Computed values

- amorphous In-Zn oxide (In:Zn = 1:3), In atom (neighbours O at 2.11, 2.15 and 2.26 Å; H at 1.84 and 1.87 Å; nearest metal In at 3.18 Å; 1.74 Å from the defect) at an O vacancy holding two H (charge 0; as two H on metals; the missing O was bonded to 3 In and 1 Zn; nearest metals In at 1.7 Å, Zn at 2.3 Å, In at 2.4 Å, In at 2.7 Å and In at 3.6 Å): r2SCAN (remark: not checked against measurements; a learned potential made the glass; with the core hole its sign may differ) initial-state In 1s binding-energy shift (relative to its element's mean in the defect-free film) 0.35 eV, initial-state In 1s binding-energy shift (relative to the same atom without the defect) 0.37 eV
- a-InZnO (In:Zn = 1:2), In atom (bonded to 6 O; 2.54 Å from the defect) at an O vacancy holding two H (charge +2; as one H on metal and a hydroxyl; the missing O was bonded to 2 In and 2 Zn; nearest metals Zn at 1.9 Å, In at 2.4 Å, Zn at 2.7 Å, In at 2.7 Å and Zn at 3.1 Å): r2SCAN (remark: not checked against measurements; a learned potential made the glass; without the cell's charged background, about 0.2 eV higher per unit of positive charge; with the core hole its sign may differ) initial-state In 1s binding-energy shift (relative to its element's mean in the defect-free film) 0.00 eV, initial-state In 1s binding-energy shift (relative to the same atom without the defect) 0.03 eV